Computed values

| Crystal | Space group | Case | Method | Remark | Result |
|---|---|---|---|---|---|
| rhombohedral TiNbC<sub>2</sub> | #166 | (10-10)-oriented surface, 4.5 Å thick | DFT-PBE | - | ⟨d<sub>NN</sub>⟩ 2.031 angstrom; film thickness measured between the outermost atomic centers 3.421 angstrom; closest atom–atom distance 2.001 angstrom |
| rhombohedral Ca<sub>3</sub>AsPO<sub>8</sub> | #160 | - | DFT-PBE | - | maximum zone-centre vibrational frequency of the computational cell 1015 cm-1 |
| trigonal Ba<sub>3</sub>N | #162 | neutral vacancy on the barium sublattice, Ba-rich environment, 24 atoms per supercell | MACE-MPA-0 (machine-learned potential) | - | ΔE<sub>f</sub> 0.71 eV |
| Ba2CoWO6 | Fm-3m | In substituting for Co, 1 in 4 | DFT-PBEsol | - | substitution energy -1.31 eV |
| rock-salt YBi | Fm-3m | (110) surface, 8.8 Å film | DFT-r2SCAN | - | γ<sub>surf</sub> 0.99 J/m^2 |
| monoclinic Ag<sub>4</sub>PdCuSn<sub>2</sub> | #6 | zinc-on-palladium substitution, site fraction 1/4 | WC | - | density of states N(E) averaged over approximately E<sub>F</sub> ± 0.4 eV 0.285 states/eV per atom |
| monoclinic Bi<sub>3</sub>SbS<sub>2</sub>Te<sub>4</sub> | #8 | (010)-oriented surface, 8.4 Å thick | DFT (LDA) | - | calculated band gap E<sub>g</sub> 0.38 eV |
| monoclinic SnSSe | #8 | - | PBE+D3(BJ) | - | mean atomic volume 24.0 A^3/atom |
| Pt2Mo-type VNi<sub>2</sub> | - | (010)-oriented surface, 7.0 Å thick | DFT-PBEsol | - | ⟨d<sub>NN</sub>⟩ 2.448 angstrom; film thickness measured between the outermost atomic centers 5.262 angstrom; closest atom–atom distance 2.424 angstrom |
| orthorhombic HfMoO<sub>5</sub> | #31 | (100)-oriented surface, 7.7 Å thick | PBE0@PBE | - | calculated band gap E<sub>g</sub> 4.53 eV |
| ordered Al<sub>0.25</sub>In<sub>0.5</sub>Ga<sub>0.25</sub>Se | - | two-dimensional (2D) nanosheet | PBE+D3(BJ) | - | m<sub>h</sub>* (harmonic average over directions) 3.099 m₀ |
| tetragonal Y<sub>2</sub>BiO<sub>2</sub> | #139 | sulfur-on-oxygen substitution, 25% S substitution | RPBE | - | density of states N(E) averaged over approximately E<sub>F</sub> ± 0.4 eV 0.171 states/eV per atom |
| anti-rutile dititanium nitride | - | (001)-oriented surface, 6.0 Å thick | DFT-r2SCAN | - | calculated band gap E<sub>g</sub> 0.00 eV |
| boron nitride | - | slab model of the (110) surface, ~8 Å thick, outermost B replaced by Al | DFT-PBEsol | doubtful: the gap is so narrow that the bands may be crossed or inverted | calculated lowest direct bandgap 0.046 eV |
| cubic SnPb<sub>3</sub>Se<sub>4</sub> | #221 | - | DFT (LDA) | - | enthalpy of mixing ΔH<sub>mix</sub> from the Fm-3m end members PbSe and SnSe 2.732 meV per atom |
| CdHfO3 | R3c | - | MACE-MPA-0 (machine-learned potential) | - | mean atomic volume 13.0 A^3/atom |
| orthorhombic ordered Hf<sub>0.5</sub>Ti<sub>0.5</sub>N | #59 | (010)-oriented surface, 6.6 Å thick | PET-OMAD-S (machine-learned potential) | - | γ<sub>surf</sub> 1.36 J/m^2 |
| orthorhombic ordered Ga<sub>0.2</sub>Al<sub>0.8</sub>P<sub>0.6</sub>As<sub>0.4</sub> | #44 | - | DFT-PBE | - | longitudinal wave velocity of the polycrystalline aggregate 6.497 km s⁻¹; shear sound speed (polycrystalline) 3.739 km s⁻¹; Θ<sub>D</sub> (elastic) 441.8 K |
| tetragonal PbSnO<sub>2</sub> | #119 | two-dimensional (2D) nanosheet, 2 ML | vdW-DF2 | - | conduction band minimum below the vacuum level 2.85 eV |
| trigonal InGa<sub>2</sub>As<sub>2</sub>Sb | #156 | - | DFT-r2SCAN | - | lattice parameter a 4.214 angstrom; c 10.44 angstrom; crystal density 5.439 g/cm^3; ⟨d<sub>NN</sub>⟩ 2.549 angstrom; closest atom–atom distance 2.467 angstrom |
| trigonal Ag<sub>3</sub>In | #164 | (10-10)-oriented surface, 5.2 Å thick | DFT-PBEsol | - | calculated band gap E<sub>g</sub> 0.00 eV |
| hexagonal SrPtAs | #194 | neutral vacancy on the strontium sublattice, 24 atoms per supercell | DFT-r2SCAN | - | average outward breathing displacement of the defect's nearest neighbours 0.001 angstrom; maximum host-atom displacement Δr<sub>max</sub> 0.044 angstrom |
| trigonal MgCd<sub>2</sub>Te<sub>3</sub> | #156 | (11-20)-oriented surface, 9.3 Å thick | RPBE | - | ionization potential (IP) 5.42 eV |
| Ga2AlAs2Sb | Cm | - | DFT-PBE | - | lattice parameter a 13.84 angstrom; lattice constant b 4.181 angstrom; c 5.896 angstrom; crystal density 4.708 g/cm^3; ⟨d<sub>NN</sub>⟩ 2.521 angstrom; angle between the a and c axes of the conventional cell 115.1 degrees |
| orthorhombic CaGe | #63 | - | DFT (LDA) | doubtful | Fermi velocity averaged over the Fermi surface 3.787 10⁵ m/s |
| orthorhombic ordered Mg<sub>0.5</sub>Zn<sub>0.5</sub>O | #31 | (100)-oriented surface, 4.9 Å thick | DFT-PBE | - | conduction band minimum below the vacuum level 3.46 eV |
| trigonal Zr<sub>3</sub>CN<sub>2</sub> | #164 | tantalum-on-zirconium substitution (next to 6 N), 16.7% Ta substitution | DFT-PBEsol | doubtful: differences from other cells or methods may come from unequal k-meshes, smearings or other settings | density of states N(E) averaged over approximately E<sub>F</sub> ± 0.4 eV 0.303 states/eV per atom |
| monoclinic WMo<sub>2</sub> | #12 | - | EAM (force field) | - | mean atomic volume 15.8 A^3/atom |
| tetragonal Cd<sub>2</sub>ZnS<sub>3</sub> | #119 | (100)-oriented surface, 8.1 Å thick | PET-MAD-S 1.6+D3(BJ) (machine-learned potential) | - | γ<sub>surf</sub> 0.60 J/m^2 |
| hydrophilite (calcium chloride) | - | (001)-oriented surface, 8.2 Å thick | optB88-vdW | - | ionization potential (IP) 7.25 eV |
| tetragonal ordered Hf<sub>0.5</sub>Zr<sub>0.5</sub>O<sub>2</sub> | #115 | neutral vacancy on the oxygen sublattice (site 2 of 2), -0.75% biaxial (001) strain, 24-atom supercell, elemental reference states | SevenNet-0 (machine-learned potential) | - | ΔE<sub>f</sub> 6.23 eV |
| niobium carbide | - | slab model of the (0001) surface, ~9 Å thick, outermost Nb replaced by Al | DFT-PBE | - | ⟨d<sub>NN</sub>⟩ 2.126 angstrom; out-of-plane distance between the outermost atoms 6.655 angstrom; distance from a substituted site to the nearest host atom in the film 2.143 angstrom |